{"formula": "monoclinic SiO(SeO3)", "sg": "No. 12", "xc": "r²SCAN+rVV10", "density [g/cm³]": 3.24, "energy above competing phases [meV/atom]": 82, "cohesive energy [eV/atom]": 4.95}
{"formula": "orthorhombic Ta-Mo-Tc compound Ta2MoTc2", "sg": "No. 65", "xc": "DFT-r2SCAN", "density [g/cm³]": 13.66, "energy above competing phases [meV/atom]": 37, "cohesive energy [eV/atom]": 7.24, "states at Fermi level [per eV per atom]": 0.26}
{"formula": "triclinic ordered Cs0.5Li0.5BeI2Cl", "sg": "No. 1", "xc": "r²SCAN+rVV10", "density [g/cm³]": 3.84, "cohesive energy [eV/atom]": 3.19}
{"formula": "Ti2SnB", "sg": "P63/mmc", "xc": "DFT-r2SCAN", "density [g/cm³]": 5.85, "energy above competing phases [meV/atom]": 122, "cohesive energy [eV/atom]": 5.24, "states at Fermi level [per eV per atom]": 0.34}